* α-quartz SiO₂ (#154), C_O-Cuᵢ, ground-state structure at each charge state q: DFT-r2SCAN (remark: the supercell may bias an open shell's anisotropy; not checked against measurements) lowest principal elastic dipole moment at charge 0 (positive sign: defect expands the lattice) 2.6 eV, median of the three elastic dipole tensor eigenvalues for the defect with charge 0 (positive when the crystal tends to expand) 4.9 eV, largest principal value of the elastic dipole tensor in charge state 0 (positive for lattice expansion) 10.3 eV
* clean monoclinic HfO₂(1̄11) slab, N atom (bonded to 3 C, and to Hf of the surface) of intact adsorbed NMe3, coverage 0.76 × 10¹⁴ cm⁻²: HSE06 ΔSCF on r2SCAN+rVV10 geometries (remark: not checked against measurements) core-level N 1s binding-energy shift (relative to N bonded to 3 C in gaseous NMe3) 0.81 eV